Calculated properties

monoclinic Cd₂SnGeP₄ (C2) by HSEsol -> computed band gap 1.42 eV
tetragonal Ti₂WCN₂ (I4mm), at 8 GPa by DFT-PBEsol -> computed band gap 0.00 eV
monoclinic P₄S₉ (P2₁/c), +2% uniaxial strain along [100] by HSE06+D3(BJ) -> computed band gap 3.50 eV
Si2N2O (Cmc21) by mBJ -> computed band gap 6.78 eV
orthorhombic RbMgInTe₂ (Cmme), on the lattice of RbMgAuTe2 by DFT-HSE06 -> computed band gap 0.00 eV
FeCo3Ni2 (Amm2) by DFT-HSE06 -> computed band gap 0.00 eV
monoclinic ordered CdSe₀.₇₅Te₀.₂₅ (Cm), -1.2% biaxial strain in the (100) plane by HSE06@PBE -> computed band gap 1.07 eV
ScHfGa4 (F-43m), on the lattice of ScHfAl4 by AM05 -> computed band gap 0.00 eV